rhombohedral TlBO3 (space group R-3c, #167), (10-14) facet, against: water
functional: HSE06, with the vacuum from r²SCAN
ionization energy (HSE06): 7.95 eV
electron affinity (EA) from the HSE06 hybrid functional: 5.62 eV

beta-NaFeO2-type magnesium tin nitride, (010) facet, against: water
functional: HSE06, with the vacuum from r²SCAN
ionization energy (HSE06): 6.03 eV
electron affinity (EA) from the HSE06 hybrid functional: 3.71 eV

LiBaSF (space group P4/nmm), (100) surface
functional: HSE06, with the vacuum from r²SCAN
ionization energy (HSE06): 5.21 eV
electron affinity (EA) from the HSE06 hybrid functional: 0.60 eV

ilmenite-type calcium metaplumbate, (0001) facet, against: water
functional: HSE06, with the vacuum from r²SCAN
ionization energy (HSE06): 5.32 eV
electron affinity (EA) from the HSE06 hybrid functional: 2.39 eV